* Ba<sub>2</sub>LaC<sub>10</sub>O<sub>3</sub> (Pmm2): r2SCAN, for its lowest face surface energy γ 0.24 J m⁻², work function 2.88 eV
* germanium monoarsenide (GeAs) (R-3m), (0001)-oriented surface: r2SCAN workfunction 5.15 eV
* Dy2W3O12 (R-3c), (01-12) surface: r2SCAN (remark: 4f levels left out) ionization energy 8.29 eV
* SbSi<sub>6</sub>N<sub>7</sub> (P31c): HSE06 calculated band gap 3.56 eV